DFT results

Formula & Space group & Case & Theory & Magnetic moment per atom [μ_B/atom] \\
\hline
Cs$_{2}$KVBr$_{6}$ & Fm$\bar{3}$m, No. 225 & spins ferromagnetic & DFT-LDA & 0.20 \\